Calculated properties

| Formula | System | Functional | Remark | Quadrupole coupling C_Q of ⁶⁷Zn [MHz] |
|---|---|---|---|---|
| low-density non-crystalline InGaZnO<sub>4</sub> (mass density 5.53 g/cm³) | Zn atom (bonded to 4 O; 3.62 Å from the defect) at an O vacancy (charge 0; the missing O was bonded to 2 In and 1 Ga; nearest metals Ga at 1.2 Å, In at 1.8 Å, In at 2.6 Å, Ga at 3.3 Å and Zn at 3.6 Å) | LAK on r2SCAN geometries | such values missed their lab check; a learned potential made the glass | 20.3 |